ScCuOS [P4/nmm]; PBEsol; elastic constant C13 69.77 GPa; elastic constant C33 148.7 GPa; elastic constant C44 14.56 GPa; Poisson's ratio (Hill average) 0.357; longitudinal speed of sound in a polycrystal 5.655 km/s; transverse speed of sound in a polycrystal 2.663 km/s
BaCu2In [R-3m]; PBEsol; elastic constant C13 19.50 GPa; elastic constant C33 65.60 GPa; elastic constant C44 10.89 GPa; Poisson's ratio (Hill average) 0.322; longitudinal speed of sound in a polycrystal 3.431 km/s; transverse speed of sound in a polycrystal 1.760 km/s